Simulation summary

| crystal | space group | functional | calculated bandgap [eV] |
|---|---|---|---|
| MoPF | P-6m2 | PBE+U | 0.0 |
| GeZrO4 | P-4m2 | PBE0 | 3.3 |